Within r²SCAN+rVV10, Hf$_{0.5}$Zr$_{0.5}$O$_{2}$:La (Pca2₁, 12.5% cation-site substitution, 3.12% of O sites vacant for charge balance) ((111) film at 0% biaxial strain, one quasi-random Hf14Zr14La4O62 cell, single domain, axis 1 the long one and 3 along the polarization as counted from fluorite) (remark: not checked against measurements; functionals disagree widely) is found to have a piezoelectric stress coefficient e$_{33}$ of 0.18 C m⁻².
wz-AlN with a cation-site Sc concentration of 8.33% ((0001) film at -1% biaxial strain, one quasi-random Al44Sc4N48 cell, single domain) was studied in DFT (r2SCAN) (remark: not checked against measurements), where its piezoelectric stress coefficient e$_{33}$ equals 1.47 C m⁻², its piezoelectric stress coefficient e$_{31}$ equals -0.67 C m⁻², its piezoelectric stress coefficient e$_{15}$ equals -0.36 C m⁻² and its thin-film piezoelectric stress constant e31,f (clamped) equals -1.15 C m⁻².
Within DFT-LDA, HfO$_{2}$:(La,Ta) in the polar Pca2₁ phase, on 6.25% and 6.25% of cation sites respectively ((001) film at -2% biaxial strain, one quasi-random Hf28La2Ta2O64 cell, single domain, axis 1 the long one and 3 along the polarization as counted from fluorite) (remark: not checked against measurements) is found to have a piezoelectric stress coefficient e$_{33}$ of -1.11 C m⁻², a piezoelectric stress coefficient e$_{31}$ of -0.81 C m⁻², a piezoelectric stress coefficient e$_{32}$ of -1.27 C m⁻², a piezoelectric stress coefficient e$_{15}$ of 0.04 C m⁻² and a piezoelectric stress coefficient e$_{24}$ of 0.95 C m⁻².
polar orthorhombic (Pca21) HfO2 with Y on 12.5% of the cation sites and compensating vacancies on 3.12% of the O sites, with the dopants filling adjacent cation planes in turn, normal to the polar phase's c axis (stress-free, Hf28Y4O62 cell, single domain, axis 1 the long one and 3 along the polarization as counted from fluorite) was studied in DFT (r2SCAN) (remark: not checked against measurements; a more distorted form of the stress-free polar phase is lower), where its piezoelectric stress coefficient e$_{33}$ equals -1.00 C m⁻², its piezoelectric stress coefficient e$_{31}$ equals -1.28 C m⁻², its piezoelectric stress coefficient e$_{32}$ equals -1.06 C m⁻², its piezoelectric stress coefficient e$_{15}$ equals -0.09 C m⁻² and its piezoelectric stress coefficient e$_{24}$ equals 0.55 C m⁻².
wurtzite Al0.75Sc0.25N with Ca on 4.17% of the cation sites and Si on 4.17% of the cation sites (stress-free, one quasi-random Al32Sc12Si2Ca2N48 cell, single domain) was studied in DFT-LDA (remark: not checked against measurements), where its piezoelectric stress coefficient e$_{33}$ equals 2.41 C m⁻², its piezoelectric stress coefficient e$_{31}$ equals -0.75 C m⁻², its piezoelectric stress coefficient e$_{15}$ equals -0.33 C m⁻² and its thin-film piezoelectric stress constant e31,f (clamped) equals -2.15 C m⁻².
wurtzite GaN:Zr with 6.25% cation-site substitution and 2.08% of cation sites vacant for charge compensation (stress-free, one quasi-random Ga44Zr3N48 cell, single domain) was studied in r²SCAN+rVV10 (remark: not checked against measurements), where its piezoelectric stress coefficient e$_{33}$ equals 0.94 C m⁻², its piezoelectric stress coefficient e$_{31}$ equals -0.41 C m⁻², its piezoelectric stress coefficient e$_{15}$ equals -0.32 C m⁻² and its thin-film piezoelectric stress constant e31,f (clamped) equals -0.68 C m⁻².
Within DFT-LDA, HfO$_{2}$:La (Pca2₁, 6.25% cation-site substitution, 1.56% of O sites vacant for charge balance) ((111) film at -2% biaxial strain, one quasi-random Hf30La2O63 cell, single domain, axis 1 the long one and 3 along the polarization as counted from fluorite) (remark: not checked against measurements) is found to have a piezoelectric stress coefficient e$_{33}$ of -1.94 C m⁻², a piezoelectric stress coefficient e$_{31}$ of -0.97 C m⁻², a piezoelectric stress coefficient e$_{32}$ of -1.53 C m⁻², a piezoelectric stress coefficient e$_{15}$ of -0.17 C m⁻² and a piezoelectric stress coefficient e$_{24}$ of 0.73 C m⁻².
polar orthorhombic (Pca21) Hf0.5Zr0.5O2 with Pb on 9.38% of the cation sites and compensating vacancies on 4.69% of the O sites (stress-free, one quasi-random Zr15Hf14Pb3O61 cell, single domain, axis 1 the long one and 3 along the polarization as counted from fluorite) was studied in r²SCAN+rVV10 (remark: not checked against measurements), where its piezoelectric stress coefficient e$_{33}$ equals -1.53 C m⁻², its piezoelectric stress coefficient e$_{31}$ equals -1.70 C m⁻², its piezoelectric stress coefficient e$_{32}$ equals -2.20 C m⁻², its piezoelectric stress coefficient e$_{15}$ equals -0.29 C m⁻² and its piezoelectric stress coefficient e$_{24}$ equals 0.58 C m⁻².
wurtzite AlN:Hf with 6.25% cation-site substitution and 2.08% of cation sites vacant for charge compensation ((0001) film at +1% biaxial strain, one quasi-random Al44Hf3N48 cell, single domain) was studied in DFT (PBEsol) (remark: not checked against measurements), where its piezoelectric stress coefficient e$_{33}$ equals 2.07 C m⁻², its piezoelectric stress coefficient e$_{31}$ equals -0.56 C m⁻², its piezoelectric stress coefficient e$_{15}$ equals -0.28 C m⁻² and its thin-film piezoelectric stress constant e31,f (clamped) equals -1.39 C m⁻².
Within hybrid DFT (HSE06), wz-Al$_{0.83}$Sc$_{0.17}$N with a cation-site In concentration of 8.33% (stress-free, one quasi-random Al36Sc8In4N48 cell, single domain) (remark: not checked against measurements) is found to have a piezoelectric stress coefficient e$_{33}$ of 1.84 C m⁻², a piezoelectric stress coefficient e$_{31}$ of -0.65 C m⁻², a piezoelectric stress coefficient e$_{15}$ of -0.31 C m⁻² and a thin-film piezoelectric stress constant e31,f (clamped) of -1.45 C m⁻².
wz-Ga$_{0.75}$Sc$_{0.25}$N with a cation-site B concentration of 4.17% (stress-free, one quasi-random Ga34Sc12B2N48 cell, single domain) was studied in DFT-LDA (remark: not checked against measurements), where its piezoelectric stress coefficient e$_{33}$ equals 1.57 C m⁻², its piezoelectric stress coefficient e$_{31}$ equals -0.55 C m⁻², its piezoelectric stress coefficient e$_{15}$ equals -0.27 C m⁻² and its thin-film piezoelectric stress constant e31,f (clamped) equals -1.29 C m⁻².
Within DFT (r2SCAN), wurtzite GaN with Ca on 16.7% of the cation sites and Hf on 16.7% of the cation sites ((0001) film at +2% biaxial strain, one quasi-random Ga32Ca8Hf8N48 cell, single domain) (remark: not checked against measurements) is found to have a piezoelectric stress coefficient e$_{33}$ of 1.77 C m⁻², a piezoelectric stress coefficient e$_{31}$ of -0.33 C m⁻², a piezoelectric stress coefficient e$_{15}$ of -0.14 C m⁻² and a thin-film piezoelectric stress constant e31,f (clamped) of -1.26 C m⁻².